Computed values

crystal	symmetry	method	remark	result
monoclinic La2Zr2SiO9	#12	HSE	-	calculated bandgap 5.4 eV
tetragonal CsRb2TcO4	#82	HSEsol	doubtful	harmonic mean of the directional hole effective masses 6.397 m0